We ran r²SCAN on a Ga atom (bonded to 4 O; 3.02 Å from the defect) at an O vacancy (charge +2; the missing O was bonded to 3 Ga; nearest metals Ga at 2.1 Å, Ga at 2.1 Å, Ga at 2.6 Å, Ga at 2.8 Å and Zn at 2.9 Å) in amorphous Ga-Zn-O with Ga:Zn = 2:1 (remark: not checked against measurements; a learned potential made the glass; without the cell's charged background, about 0.2 eV higher per unit of positive charge; with the core hole its sign may differ) and found that its initial-state Ga 1s binding-energy shift (relative to its element's mean in the defect-free film) is -0.41 eV and its initial-state Ga 1s binding-energy shift (relative to the same atom without the defect) is 0.01 eV.